First-principles data

At the a mean-field microkinetic model on r²SCAN+rVV10//rev-vdW-DF2 (worse than guessing on published processes) level, the Ir(cod)Cp/purge/(CH3)2NNH2/purge cycle for thermal ALD of Ir on Ir(111) (doses: 10 Pa for 2 s then 100 Pa for 10 s, with 5 s purges, cod: 1,5-cyclooctadiene) (remark: this model missed its lab check; the model has no sink for the precursor's carbon, so any that stays limits growth; no growth of Ir, with solid C favoured; that may be false, as this functional puts deposition too far uphill) shows a net Ir growth per cycle (100 °C) of 0.00 atoms/nm², a net Ir growth per cycle (200 °C) of 0.00 atoms/nm² and a net Ir growth per cycle (400 °C) of 0.00 atoms/nm².